r2SCAN meta-GGA run on In3Ga2N5 (I-4m2) finished: density ρ = 6.643 g/cm3, ⟨d_NN⟩ = 2.050 Å, lattice parameter along the a axis = 3.381 Å, unit-cell parameter c = 24.22 Å, average of the 4 shortest interatomic distances from the N site = 2.083 Å
PET-MAD-S 1.6 (machine-learned potential) run on Ca8Ni3Pt (Pm), -0.8% uniaxial strain along [001] finished: average volume per atom = 29.4 A^3/atom
HSEsol run on Fe2RuNi2Cu (C2), spins up-up-down finished: average DOS within approximately ±0.4 eV of the Fermi level = 0.396 states/eV per atom, spin polarisation near the Fermi level = -4.80 %, max. atomic spin moment m_s = 3.375 μ_B
HISS run on LaNd2SnO (P4/mmm), -1% biaxial strain in the (001) plane finished: computed band gap E_g = 0.00 eV